First-principles data

Formula, Space group, System, Functional, Result
InAl₃As₃P, Amm2, [100]–[001] shear strain: +4.5%, revTPSS, optical transition energy (median) 4.332 eV; strain energy per atom 6.974 meV per atom; shear stress 2.108 GPa
PbGe₃Te₄, R3m, P = 1 GPa, r2SCAN, optical transition energy (median) 2.219 eV
Cd₃Ga₃Si₂SbO₁₄, P321, -, r2SCAN, optical transition energy (median) 10.45 eV
4H-tin disulfide, -, uniaxial [112̄0] strain of -1%, rev-vdW-DF2, optical transition energy (median) 4.862 eV; strain energy per atom 0.847 meV per atom; axial stress under uniaxial loading (tensile positive) -1.142 GPa
indium selenide chloride (InSeCl), Pmmn, -, MS1, optical transition energy (median) 5.522 eV
CaBi2TiO6, R3, -, G0W0+BSE, optical transition energy (median) 6.029 eV
HfSn₄S₄Se₆, P3m1, -, r2SCAN+D3(BJ), optical transition energy (median) 4.993 eV
Sn₃HfS₃Se₅, P3m1, "(0001) plane strained biaxially by +2%, remaining dimensions unchanged", r2SCAN+rVV10, optical transition energy (median) 4.796 eV; strain energy per atom 9.008 meV per atom; direction-averaged in-plane stress σ_ip (positive for tension) 2.847 GPa
InBiSb2S3Te3, Cm, Cm order with 100% unlike pairs, rev-vdW-DF2, optical transition energy (median) 1.933 eV; relative energy E_rel (reference: Pm ordering) -5.491 meV per atom
Rb₂Au₆SnGe, R3m, -, r2SCAN, optical transition energy (median) 1.505 eV
Y₂Ga₄ScAlN₈, Amm2, uniaxial [001] strain of -3%, HLE16, optical transition energy (median) 6.583 eV
nitrogen (N), Pa3̄, -, mTASK, optical transition energy (median) 14.54 eV
RbScGaF₇, Imma, -, PBEsol, optical transition energy (median) 12.42 eV; relative energy E_rel (reference: Amm2 ordering) -8.802 meV per atom
Ca₂AuO₂I, R3̄m, (101̄0) in-plane biaxial strain of +1.5%, PBEsol, optical transition energy (median) 6.246 eV; strain energy per atom 2.665 meV per atom; direction-averaged in-plane stress σ_ip (positive for tension) 1.446 GPa
2H-tungsten ditelluride, P6₃/mmc, -, LDA, optical transition energy (median) 3.297 eV
Cs₃SF, Pm3̄m, at the lattice parameters of Rb₃SF, G0W0+BSE, optical transition energy (median) 8.356 eV
SrN6, P21/m, "+1.5% uniaxial strain along [100], other dimensions held", r2SCAN, optical transition energy (median) 6.165 eV; strain energy per atom 0.518 meV per atom; axial stress under uniaxial loading (tensile positive) 1.240 GPa
Ga₂AlB₂N₅, Imm2, [010]–[001] shear strain: +5.4%, TM, optical transition energy (median) 8.909 eV
CaWO4, I41/a, +6.75% shear strain between [110] and [001], Hartree-Fock, optical transition energy (median) 18.94 eV
gold(III) chloride (AuCl₃), P2₁/c, "(001) plane strained biaxially by +2.25%, remaining dimensions unchanged", rev-vdW-DF2, optical transition energy (median) 3.899 eV; strain energy per atom 0.972 meV per atom; direction-averaged in-plane stress σ_ip (positive for tension) 0.511 GPa
beta-tin monosulfide, Cmcm, uniaxial [010] strain of -1.6%, TASK, optical transition energy (median) 3.637 eV
Cu₂SiSe₃, Cc, -, HSE06, optical transition energy (median) 4.868 eV
H2Ca2O3, P-3m1, -, HSE06+BSE, optical transition energy (median) 8.984 eV
Ca₃CdO₄, Pmmm, -, LDA, optical transition energy (median) 7.636 eV
silver tetracyanoborate (AgBC₄N₄), P4̄3m, (001) in-plane biaxial strain of -0.8%, PBEsol, optical transition energy (median) 7.559 eV; strain energy per atom 0.129 meV per atom; direction-averaged in-plane stress σ_ip (positive for tension) -0.107 GPa
Ag2Li2TiS4, I-42m, "+2% uniaxial strain along [001], other dimensions held", PBEsol, optical transition energy (median) 4.073 eV; strain energy per atom 1.307 meV per atom; axial stress under uniaxial loading (tensile positive) 1.186 GPa
Sc3InO6, R3, -, TM, optical transition energy (median) 7.761 eV
BeZn₆S₇, R3m, -, r2SCAN, optical transition energy (median) 6.944 eV
Ca₃PSb, Pmmn, -, WC, optical transition energy (median) 2.964 eV
barium hexafluorozirconate (BaZrF₆), Fm3̄m, (110) in-plane biaxial strain of -1.5%, r2SCAN, optical transition energy (median) 12.61 eV; strain energy per atom 2.851 meV per atom; direction-averaged in-plane stress σ_ip (positive for tension) -1.053 GPa
VCoNiSi₃, R3m, uniaxial [11̄00] strain of +0.75%, r2SCAN, optical transition energy (median) 2.595 eV; strain energy per atom 0.655 meV per atom; axial stress under uniaxial loading (tensile positive) 2.131 GPa
krypton (Kr), Fm3̄m, -, HLE16, optical transition energy (median) 15.21 eV